Within HSE06 on r2SCAN geometries, Ce-doped MgZnO₂ (Pmc2₁), 12.5% Ce_Zn, 2.6×10²¹ cm⁻³ (ordered-alloy model without spin-orbit coupling, periodic arrangement of neutral dopant atoms, undoped bulk r2SCAN cell dimensions) (remark: not checked against measurements) is found to have an rms electron–defect scattering matrix element of the dopant multiplied by supercell volume Ω, for q = 0.96 Å⁻¹ at 1.88 eV from the conduction band edge of 17 eV Å³.